hydroxylated wurtzite ZnO(0001), with 5.6 bridging OH per nm², surface Zn atom (bonded to 3 O, and to N of the adsorbate; 1.1 Å below the adsorbate-free surface's top heavy atom) beside the adsorbed product of the step O-H* + Sn(iPr)(NMe2)3 → O-Sn(iPr)(NMe2)2* + HNMe2, coverage 0.92 per nm²
functional: HSE06 ΔSCF on r2SCAN+rVV10 geometries
remark: its lab check passed, but had no case like this; the slab has an unscreened polarization field; the slab's own field lowers the top's lines by roughly 0.2 eV against the substrate's; its calibration, in a metal, may not carry over; the product may have lower forms
core-level Zn 2p3/2 binding energy (from the vacuum level of the adsorbate-free surface, calibrated to one measured line): 1024.18 eV